When a nearest-neighbor O_N–Vac_Ga pair in wurtzite GaN (P63mc, #186) (charge 0, spin 1, about Cs symmetry, nucleus: Ga with 4 N at 1.88 to 1.99 Å, 4.68 Å from the atom with the most spin) is calculated with r2SCAN on HSE06 geometries (remark: the ground state is unsure; the isotropic part lacks core polarization; in a test radical the isotropic part was over 25% off the all-electron value), the gallium-69 contact hyperfine constant is -16.6 MHz and the ⁶⁹Ga anisotropic hyperfine parameter b (A∥ = a + 2b) is 0.88 MHz.